First-principles data

[r²SCAN] pyrochlore La2Hf2O7 (Fd-3m, cubic): optical dielectric constant calculated with r2SCAN = 4.31
[Boltzmann equation in r2SCAN] antifluorite Mg2Ge (Fm-3m): relative coherence contribution to the lattice thermal conductivity at 300 K (BTE, r2SCAN) = 2.10 %, max-to-min anisotropy ratio of the phonon thermal conductivity at 300 K from r²SCAN BTE calculations = 1.00, lattice contribution to the thermal conductivity along the least conducting axis at 300 K, calculated by solving the BTE with the r²SCAN functional = 10.15 W/(m·K), mean ratio of phonon line width to phonon frequency at 300 K (DFT-BTE, r2SCAN) = 1.13 %, BTE-calculated mean phonon thermal conductivity κph at 300 K using the r²SCAN functional = 10.15 W/(m·K), r2SCAN orientationally averaged lattice thermal conductivity κ_lat for 20 nm grains at 300 K = 5.03 W/(m·K); vs experiment: thermal conductivity 0.1 W/(cm K), or 10 W/(m K) (298 K, modulated Angström method)